DFT results

compound; symmetry; system; functional; remark; E_f [eV]
MgCd2Hg2S5; Imm2; neutral Hg vacancy (site 2 of 2), 30-atom cell, from the pure elements; GAM; doubtful: it includes the strain energy of another functional's geometry; 2.46
Nb8Mn; I4/mmm; neutral N interstitial, 27-atom cell, Mn-rich; HSE06; doubtful: it includes the strain energy of another functional's geometry; -2.62
Ti4TaRu3Cu2; Cm, no. 8; neutral Ru_Ti defect (site 3 of 4), 30 atoms per supercell, pure elements as reference; MACE-MPA-0 (machine-learned potential); -; 1.17
Rb2Ni3S4; Fmmm; neutral S-on-Ni antisite (site 2 of 2), 36-atom cell, from the pure elements; r2SCAN+rVV10; -; 2.28
Ba6AgN; R-3, no. 148; neutral B_i defect, 32 atoms per supercell, pure elements as reference; HSE06; doubtful: it includes the strain energy of another functional's geometry; 0.06
Al3P2As; P-4m2; neutral Al-on-As antisite, 48-atom cell, from the pure elements; r2SCAN+D3(BJ)-ATM; -; 4.09
GaAl5P3As3; Pm, no. 6; neutral P_As defect (site 2 of 3), 24 atoms per supercell, pure elements as reference; PBEsol+D3(BJ); doubtful: it includes the strain energy of another functional's geometry; -0.27
InGaAl2N4; P3m1, no. 156; neutral Al_Ga defect (site 1 of 2), 48 atoms per supercell, pure elements as reference; r2SCAN; -; -1.89
ScZrRu2; Fm-3m; neutral Sc vacancy, 32-atom cell, from the pure elements; OFR2; doubtful: it includes the strain energy of another functional's geometry; 5.17
Ge3SSeTe; P1, no. 1; neutral v_Te defect (site 2 of 2), 36 atoms per supercell, pure elements as reference; HSE06; -; 1.33
MgCdZnSe3; P3m1; neutral Mg vacancy (site 2 of 2), 48-atom cell, from the pure elements; GAM; doubtful: it includes the strain energy of another functional's geometry; 3.49
ZrTiGe4O12; C2; neutral Ge vacancy (site 1 of 2), 36-atom cell, from the pure elements; r2SCAN+D3(BJ); -; 10.29